Q: What does GGA-PBEsol give for Au5In6Sb4 (P1)?
A: The density of states within about 0.4 eV of the Fermi energy is 0.381 states/eV per atom.

Task: estimate the r²SCAN result for Al_Co in CoPdNi2 (P4/mmm) (1 in every 8 substituted).
Answer: density of states within about 0.4 eV of the Fermi energy 0.992 states/eV per atom, degree of spin polarisation around EF -65.18 %, cell spin magnetic moment 25.84 μ_B and maximum spin magnetic moment on a single atom 2.084 μ_B

Task: estimate the r²SCAN result for Hf2Ir2CoNiAl2 (P-4m2).
Answer: density of states within about 0.4 eV of the Fermi energy 0.406 states/eV per atom, degree of spin polarisation around EF 27.66 % and maximum spin magnetic moment on a single atom 1.397 μ_B

Q: What does DFT-LDA give for Hf3VC2As2 (P3m1)?
A: The density of states within about 0.4 eV of the Fermi energy is 0.472 states/eV per atom.

Task: estimate the HSE result for Ge_Sn in PtAu2Sn3 (R-3c) (1 in every 12 substituted).
Answer: density of states within about 0.4 eV of the Fermi energy 0.288 states/eV per atom

Q: What does r2SCAN+SOC give for Cd_In in Mg6RhIn2 (P31m) (1 in every 12 substituted) (remark: doubtful)?
A: The density of states within about 0.4 eV of the Fermi energy is 0.352 states/eV per atom.

Q: What does GGA-PBEsol give for a neutral Cr vacancy (next to 9 Cr and 5 V) in V3Cr5 (P4/mmm) (32-atom cell)?
A: The density of states within about 0.4 eV of the Fermi energy is 0.851 states/eV per atom.

Q: What does HISS give for SnGe6Si (Cm)?
A: The density of states within about 0.4 eV of the Fermi energy is 0.007 states/eV per atom.